DFT results

## dried amorphous SiO2 surface exposing strained Si sites (free OH density 1.4 nm⁻²), reaction O-H* + RuCp2 → O-Ru(C5H5)* + CpH (RuCp2 = bis(cyclopentadienyl)ruthenium), 1.45 nm² surface unit cell, gas-phase pressure of 10 Pa
transition-state theory on rev-vdW-DF2//r²SCAN+rVV10 results
remark: this method missed its lab check on sticking probabilities; one patch of a glass that a learned potential made; the slab has a lower form
Arrhenius activation energy of the reaction from the adsorbed state at 250 °C: 1.80 eV
common logarithm of the forward reaction rate coefficient (per second, from the adsorbed state) at 250 °C: -5.2
lg(k_rev/s⁻¹), T = 250 °C: 6.8
log10 of the fraction of impinging molecules that react at 250 °C: -17.7

## clean Cu(110), reaction MoCl5 → MoCl4* + Cl* at a full inhibitor layer of (dimethylamino)trimethylsilane (bound by SiMe3(NMe2) → SiC5H14N* + ½ H2; 1.9 per nm²), supercell area of 1.08 nm²
optB88-vdW//r²SCAN+rVV10 results
remark: not checked against measurements; an unconfirmed saddle; the inhibitors move aside, over an unknown barrier
apparent barrier (transition state vs. separated reactants): -2.44 eV
transition-state energy relative to the adsorbed state: 0.32 eV
inhibitor-induced shift in transition-state energy (inhibited minus uninhibited surface, each at its best site): 1.20 eV

## clean W(110), reaction Hf(NMe2)4 → C8H23HfN4* + H* (by C-H scission; Hf(NMe2)4 = tetrakis(dimethylamido)hafnium) at a full inhibitor layer of (dimethylamino)dimethyl(octyl)silane (bound by SiMe2(nOct)(NMe2) → SiC11H26N* + CH3*; 1.3 per nm²), less one molecule per cell,, supercell area of 1.48 nm²
rev-vdW-DF2//r²SCAN+rVV10 results
remark: not checked against measurements
apparent barrier (transition state vs. separated reactants): -0.44 eV
transition-state energy relative to the adsorbed state: 0.56 eV
inhibitor-induced shift in transition-state energy (inhibited minus uninhibited surface, each at its best site): 2.60 eV
energy of the adsorbed products relative to the separated reactants: -2.45 eV

## clean Ru(0001), reaction NiCp2 → Ni(C5H5)* + C5H5* (NiCp2 = bis(cyclopentadienyl)nickel) at a full inhibitor layer of aniline (bound by aniline → C6H6N* + ½ H2; 1.9 per nm²), less one molecule per cell,, supercell area of 1.57 nm²
rev-vdW-DF2//r²SCAN+rVV10 results
remark: not checked against measurements
energy of the adsorbed products relative to the separated reactants: -4.06 eV

## amorphous HfO2 film surface with an areal OH density of 6.7/nm², reaction O-[C2H6ClSi]* + HfCl4 → O-HfCl3* + [C2H6ClSi]Cl at a full inhibitor layer of dichlorodimethylsilane (bound by SiMe2Cl2 + H* → SiC2H6Cl* + HCl; 3.3 per nm²), supercell area of 1.19 nm²
r²SCAN+rVV10 results
remark: not checked against measurements; one patch of a glass that a learned potential made
energy of the adsorbed products relative to the separated reactants: -0.04 eV
E(separated products) − E(separated reactants): 0.51 eV

## bare TiN(100) slab, reaction Mo(CO)6 → Mo(CO)5* + CO* at a full inhibitor layer of thiophene (bound by thiophene → C4H3S* + ½ H2; 3.9 per nm²), 1.78 nm² surface unit cell, gas-phase pressure of 10 Pa
transition-state theory on optB88-vdW//r²SCAN+rVV10 results
remark: not checked against measurements; from a constrained structure, not a true saddle; its electronic state is in doubt; the final products' energy is unknown; the inhibitors move aside, over an unknown barrier; with estimated vibrations
lg(r_net / s⁻¹) per site, competing pathways excluded, T = 150 °C: -26.5
lg(r_net / s⁻¹) per site, competing pathways excluded, T = 250 °C: -21.8
lg(r_net / s⁻¹) per site, competing pathways excluded, T = 350 °C: -18.6

## clean Mo(110), reaction MoO2Cl2 → MoO2Cl* + Cl* at a full inhibitor layer of (dimethylamino)dimethyl(3,3,3-trifluoropropyl)silane (bound by SiMe2(C2H4CF3)(NMe2) → SiC7H15NF3* + ½ H2; 2.0 per nm²), less one molecule per cell,, supercell area of 1.54 nm²
optB88-vdW//r²SCAN+rVV10 results
remark: not checked against measurements
energy of the adsorbed products relative to the separated reactants: -4.87 eV

## a-Si3N4 with 4.3 NH2/nm² and 4.3 NH/nm², reaction N-H* + HfCl4 → N-HfCl3* + HCl at a full inhibitor layer of pinacolborane (bound by HBpin + H* → BC6H12O2* + H2; 1.7 per nm²), less one molecule per cell,, supercell area of 1.16 nm²
r²SCAN+rVV10 results
remark: not checked against measurements; its edge-sharing tetrahedra may be unusually reactive; one patch of a glass that a learned potential made; the slab has a lower form
apparent barrier (transition state vs. separated reactants): -1.22 eV
transition-state energy relative to the adsorbed state: 0.83 eV
inhibitor-induced shift in transition-state energy (inhibited minus uninhibited surface, each at its best site): 0.06 eV
energy of the adsorbed products relative to the separated reactants: -1.33 eV
E(separated products) − E(separated reactants): -0.76 eV